am-InGaZnO₄, Zn atom (bonded to 4 O; 3.88 Å from the defect) at interstitial H (charge -1; as H on metal; nearest metals Zn at 1.7 Å, In at 1.9 Å, Zn at 2.6 Å, Zn at 3.4 Å and Ga at 3.4 Å)
functional: r2SCAN
remark: not checked against measurements; a learned potential made the glass; usually not the lowest form at this charge; without the cell's charged background, about 0.2 eV higher per unit of positive charge; with the core hole its sign may differ
ΔE_B(Zn 1s, initial state) with respect to the pristine-film Zn average: -0.14 eV
initial-state Zn 1s core-level binding energy shift relative to the same atom in the defect-free structure: 0.04 eV

quartz (silicon(IV) oxide) (space group P3₂21), N in an interstitial position, charge 0, spin 1/2, about C1 symmetry, nucleus: Si with 4 O at 1.61 to 1.62 Å, 2.74 Å from the atom with the most spin
functional: PBEsol on HSE06 geometries
remark: the isotropic part lacks core polarization
Si-29 contact hyperfine constant: 0.52 MHz
²⁹Si dipolar hyperfine coupling T (A∥ = a_iso + 2T): -0.56 MHz